Calculated properties

formula	symmetry	case	method	remark	result
cubic Si	Fd$\bar{3}$m	arsenic interstitial at the 90° Shockley partial, Burgers vector 1/6⟨112⟩, line along ⟨110⟩, glide plane (111), core structure: glide set, with the single-period reconstruction, one defect per 15.4 Å of line	DFT-r2SCAN	this method missed its lab check; the clean core has a lower form, which was corrected for	E$_b$ to the dislocation (E$_b$ > 0 attractive), E$_F$ − E$_{VBM}$ = 0.08 eV 2.30 eV; E$_b$ to the dislocation (E$_b$ > 0 attractive), E$_F$ − E$_{VBM}$ = 0.59 eV 2.60 eV
cubic SiC	F$\bar{4}$3m	substitutional V on the Si site at the Si-core 30° Shockley partial, Burgers vector 1/6⟨112⟩, line along ⟨110⟩, glide plane (111), core structure: glide set, with its core atoms paired along the line, one defect per 12.3 Å of line	DFT-r2SCAN	this method missed its lab check in Si	dislocation binding energy with the Fermi level at the middle of the band gap, positive if attractive, defect charge +1 in the bulk and 0 at the dislocation core 0.46 eV; binding energy to the dislocation in charge state +1 (positive = attractive) 0.46 eV; binding energy to the dislocation in charge state 0 (positive = attractive) 0.66 eV
cubic GaSb	F$\bar{4}$3m	C_Sb at the Sb core of the 90° Shockley partial dislocation, Burgers vector 1/6⟨112⟩, line along ⟨110⟩, glide plane (111), core structure: glide set, with the double-period reconstruction, one defect per 17.3 Å of line	HSE06 on r²SCAN geometries	the same calculation in r2SCAN missed its lab check in Si; includes the potential of a charged line, which depends on the cell; an electronic state is unsure	binding energy to the dislocation in charge state -1 (positive = attractive) 0.98 eV
Ni	Fm-3m	Rh on Ni's site at the 1/2⟨110⟩ edge dislocation, Burgers vector 1/2⟨110⟩, line along ⟨112⟩, glide plane (111), one defect per 8.7 Å of line	RPBE	the same calculation in r2SCAN missed its lab check	E$_b$ to the dislocation, positive if attractive 0.19 eV
ZnS	F-43m	Cl on S's site at the Zn core of the 30° Shockley partial, Burgers vector 1/6⟨112⟩, line along ⟨110⟩, glide plane (111), core structure: glide set, unreconstructed, one defect per 15.2 Å of line	HSE06 on r²SCAN geometries	the same calculation in r2SCAN missed its lab check in Si; includes the potential of a charged line, which depends on the cell	E$_b$ to the dislocation (E$_b$ > 0 attractive), E$_F$ − E$_{VBM}$ = 1.05 eV -0.29 eV; E$_b$ to the dislocation (E$_b$ > 0 attractive), E$_F$ − E$_{VBM}$ = 2.42 eV 0.59 eV
cubic AlSb	F$\bar{4}$3m	iron on the aluminum sublattice at the Sb-core 30° Shockley partial dislocation, Burgers vector 1/6⟨112⟩, line along ⟨110⟩, glide plane (111), core structure: glide set, with its core atoms paired along the line, one defect per 17.5 Å of line	HSE06 on r²SCAN geometries	the same calculation in r2SCAN missed its lab check in Si; includes the potential of a charged line, which depends on the cell	binding energy to the dislocation in charge state -1 (positive = attractive) 0.48 eV
cubic GaP	F$\bar{4}$3m	Cu dopant on the Ga sublattice at the P-core Lomer dislocation (pure edge), Burgers vector 1/2⟨110⟩, line along ⟨110⟩, glide plane (001), core structure: 5/7 ring, one defect per 15.4 Å of line	DFT-r2SCAN	this method missed its lab check in Si; includes the potential of a charged line, which depends on the cell; the crystal between the cell's cores is strongly sheared	binding energy to the dislocation in charge state -2 (positive = attractive) 1.27 eV; binding energy to the dislocation in charge state -1 (positive = attractive) 0.90 eV
cubic Ta	Im$\bar{3}$m	zinc replacing tantalum at the pure screw (1/2)⟨111⟩ dislocation, slip vector 1/2⟨111⟩, line sense along ⟨111⟩, one defect per 8.5 Å of dislocation length	DFT-PBEsol	the same calculation in r2SCAN missed its lab check	E$_b$ to the dislocation, positive if attractive 0.28 eV
hexagonal AlN	P6$_3$mc	Be_i at the core of the mixed threading dislocation with b = 1/3⟨11-23⟩, b = 1/3⟨11-23⟩, line direction [0001], slip plane (1$\bar{1}$00), lowest-energy core found, one defect every 10.0 Å along the line	HSE06 on r²SCAN geometries	the same calculation in r2SCAN missed its lab check in Si; the core shifts or is rebuilt, so it depends on the defects' spacing; may not be converged with the cell's size	dislocation binding energy with the Fermi level at the middle of the band gap, positive if attractive, defect charge +2 in the bulk and 0 at the dislocation core 4.10 eV; binding energy to the dislocation in charge state +2 (positive = attractive) 3.47 eV; binding energy to the dislocation in charge state 0 (positive = attractive) 6.51 eV
InP	F-43m	Se on P's site at the In core of the 90° Shockley partial, Burgers vector 1/6⟨112⟩, line along ⟨110⟩, glide plane (111), core structure: glide set, with the double-period reconstruction, one defect per 16.7 Å of line	HSE06 on r²SCAN geometries	the same calculation in r2SCAN missed its lab check in Si; includes the potential of a charged line, which depends on the cell	binding energy to the dislocation in charge state +1 (positive = attractive) 0.53 eV
C	Fd-3m	interstitial He at the 90° Shockley partial, Burgers vector 1/6⟨112⟩, line along ⟨110⟩, glide plane (111), core structure: glide set, with the double-period reconstruction, one defect per 10.1 Å of line	DFT-r2SCAN	this method missed its lab check in Si	E$_b$ to the dislocation (E$_b$ > 0 attractive), E$_F$ − E$_{VBM}$ = 0.01 eV 2.78 eV; E$_b$ to the dislocation (E$_b$ > 0 attractive), E$_F$ − E$_{VBM}$ = 3.88 eV 2.78 eV
cubic GaAs	F$\bar{4}$3m	Ni dopant on the Ga sublattice at the As-core Lomer dislocation (pure edge), Burgers vector 1/2⟨110⟩, line along ⟨110⟩, glide plane (001), core structure: 5/7 ring, one defect per 16.0 Å of line	DFT-r2SCAN	this method missed its lab check in Si; may be much too strong, as the cell's other dislocations add to the shear; the clean dislocation would itself be charged; includes the potential of a charged line, which depends on the cell; the crystal between the cell's cores is strongly sheared	binding energy to the dislocation in charge state -1 (positive = attractive) 0.77 eV
AlAs	F-43m	B on Al's site at the Al core of the perfect 60° dislocation, Burgers vector 1/2⟨110⟩, line along ⟨110⟩, glide plane (111), core structure: glide set, with a 5/7 ring and a single period, one defect per 16.1 Å of line	dielectric-dependent r²SCAN hybrid on r²SCAN geometries	the same calculation in r2SCAN missed its lab check in Si	binding energy to the dislocation in charge state 0 (positive = attractive) 1.07 eV
cubic Ge	Fd$\bar{3}$m	C_i at the core of the undissociated screw dislocation, Burgers vector 1/2⟨110⟩, line along ⟨110⟩, core structure: glide set, reconstructed with a double period, one defect per 16.1 Å of line	HSE06 on r²SCAN geometries	the same calculation in r2SCAN missed its lab check in Si; an electronic state is unsure	binding energy to the dislocation in charge state 0 (positive = attractive) 2.44 eV
hexagonal GaN	P6$_3$mc	substitutional Li on the Ga site at a perfect basal ⟨a⟩ screw dislocation, Burgers vector 1/3⟨11-20⟩, line along ⟨11-20⟩, core structure: shuffle set, in the middle of a six-membered ring, one defect per 12.7 Å of line	dielectric-dependent r²SCAN hybrid on r²SCAN geometries	the same calculation in r2SCAN missed its lab check in Si	binding energy to the dislocation in charge state -2 (positive = attractive) 1.04 eV
BAs	F-43m	interstitial Be at the As core of the 30° Shockley partial, Burgers vector 1/6⟨112⟩, line along ⟨110⟩, glide plane (111), core structure: glide set, with its core atoms paired along the line, one defect per 13.5 Å of line	dielectric-dependent r²SCAN hybrid on r²SCAN geometries	the same calculation in r2SCAN missed its lab check in Si	dislocation binding energy with the Fermi level at the middle of the band gap, positive if attractive, defect charge +2 in the bulk and 0 at the dislocation core 2.33 eV
cubic Ag	Fm$\bar{3}$m	substitutional Ni (Ag site) at the 1/2⟨110⟩ dislocation of edge character, b = 1/2⟨110⟩, line direction ⟨112⟩, slip plane (111), defect spacing of 9.9 Å along the line	r²SCAN on PBEsol geometries	this method missed its lab check	E$_b$ to the dislocation, positive if attractive 0.16 eV
cubic Rh	Fm$\bar{3}$m	substitutional S (Rh site) at the 1/2⟨110⟩ dislocation of edge character, b = 1/2⟨110⟩, line direction ⟨112⟩, slip plane (111), defect spacing of 9.3 Å along the line	r²SCAN on PBEsol geometries	this method missed its lab check in other metals	E$_b$ to the dislocation, positive if attractive 0.94 eV
Mo	Im-3m	interstitial S at the ⟨100⟩ edge dislocation, Burgers vector ⟨100⟩, line along ⟨011⟩, glide plane (011), one defect per 8.9 Å of line	DFT-PBEsol	the same calculation in r2SCAN missed its lab check in other metals	E$_b$ to the dislocation, positive if attractive 6.17 eV
cubic Nb	Im$\bar{3}$m	ruthenium replacing niobium at the pure screw (1/2)⟨111⟩ dislocation, slip vector 1/2⟨111⟩, line sense along ⟨111⟩, one defect per 8.5 Å of dislocation length	r²SCAN on PBEsol geometries	this method missed its lab check in other metals; only the best place tried, as it's hardly bound or is repelled	E$_b$ to the dislocation, positive if attractive -0.04 eV